Simulation summary

crystal & space group & system & functional & remark & result \\
\hline
bare C54-TiSi2(001) & - & surface Ti atom (bonded to 8 Si, and to N and Zr of the adsorbate; 0.2 Å above the adsorbate-free surface's top heavy atom) beside reacted ZrCp(NMe2)3 (split into C9H17N2Zr (on Si and Ti) and C2H6N (on Ti)), coverage 0.64 per nm² & r2SCAN on r2SCAN+rVV10 geometries & the thin slab distorts; the surface is metastable, as it has a lower form; other products may be lower & atoms-in-molecules (AIM) charge on Ti in the ground state 1.44 e; Q$_{Bader}$ of Ti (final state, incl. core-hole charge) 1.02 e \\
bare (101) surface of anatase TiO$_2$ & - & surface Ti atom (bonded to 5 O, and to O of the adsorbate; 0.6 Å below the adsorbate-free surface's top heavy atom) beside intact adsorbed AlMe2(OiPr), coverage 0.86 per nm² & r2SCAN on r2SCAN+rVV10 geometries & - & atoms-in-molecules (AIM) charge on Ti in the ground state 2.32 e \\
interstitial Ti in amorphous HfSiO$_4$ & - & charge +4, mean over cells' lowest sites & r2SCAN meta-GGA & a learned potential made the glass & net atomic charge of Ti from Bader analysis 2.31 e; net spin moment 0.0 Bohr magnetons \\
tetragonal N$_3$Nb$_4$ & I4/mmm & diffusion of interstitial titanium & r2SCAN meta-GGA & - & Bader atomic charge of titanium in the transition-state configuration 1.41 e; Ti magnetic moment at the saddle point 0 Bohr magnetons; saddle-point relaxation volume 19.3 Å3; d$_{min}$(Ti-N) at the TS 2.08 Å \\
TiN(001)/a-HfO$_2$/a-SiO$_2$/TiN(001) with 1.7 nm⁻² of excess O & - & Ti atom (bonded to 6 N at 1.72 to 2.54 Å; bonded to the added N; 0.4 Å outside the electrode's outer plane against the amorphous SiO2) at N on O's site (2.1 Å into the amorphous SiO2 from the electrode's outer plane) in a stack & r2SCAN meta-GGA & one small model of the interface; the stack has a lower, rebuilt form & titanium net charge from Bader partitioning of the ground-state density 1.98 e \\